DFT results

r2SCAN+rVV10 predicts that GeAs₂S₄ [R-3m, No. 166] (remark: without LO-TO splitting) has a highest optical phonon frequency at Γ of 325 cm⁻¹.
r²SCAN predicts that Au₄AgBa₂Sb₃ [P-4m2, No. 115] (remark: without LO-TO splitting) has a highest optical phonon frequency at Γ of 157 cm⁻¹.
HSE gives Ti2Fe [Cmcm] (remark: without LO-TO splitting) a highest optical phonon frequency at Γ of 302 cm⁻¹.
GGA-PBEsol predicts that HfZrCo2As2 [P-4m2] (remark: without LO-TO splitting) has a highest optical phonon frequency at Γ of 275 cm⁻¹.
LDA gives Ga₃Tl₃S₃Te₂Se [P31m, No. 157] (remark: without LO-TO splitting) a highest optical phonon frequency at Γ of 258 cm⁻¹.
GGA-PBEsol predicts that ZnCd₅Se₆ [P3m1, No. 156] (remark: without LO-TO splitting) has a highest optical phonon frequency at Γ of 222 cm⁻¹.
GGA-PBEsol predicts that LiMgN [F-43m] (remark: without LO-TO splitting) has a highest optical phonon frequency at Γ of 494 cm⁻¹.
GGA-PBEsol predicts that CoNiCu [P3m1] (remark: without LO-TO splitting) has a highest optical phonon frequency at Γ of 281 cm⁻¹.